Computed values

Compound; Space group; Method; Remark; Bulk modulus [GPa]
ScTi2AsO6; R3, No. 146; SevenNet-l3i5 (machine-learned potential); -; 97
VWO5; Cm, No. 8; PET-OMat-S (machine-learned potential); -; 148
Sc3Ag2; I4/mmm, No. 139; PBEsol; -; 75
Zn5CdS2Se4; P1; Stillinger-Weber (force field); -; 73
HfMn4Zn; F-43m, No. 216; PET-OMat-S (machine-learned potential); -; 146
CdCu2I4; I-42m, No. 121; HSE06; -; 17
Ag10Au2In3Sn; Pmmm, No. 47; MACE-MPA-0 (machine-learned potential); -; 75
K2GeBr4; I4/mmm, No. 139; PBEsol; -; 19
TiMo2TaS8; P-6m2, No. 187; GFN1-xTB (tight binding); doubtful: it relaxed to a cell whose proportions differ from the given one's by over 8%; 56
Sr2AuCuP2; P-6m2, No. 187; r²SCAN; -; 71
Na2InBS4; I-4, No. 82; PET-OMAD-S (machine-learned potential); -; 40
Bi2PS2; C2/m, No. 12; MACE-MPA-0 (machine-learned potential); -; 22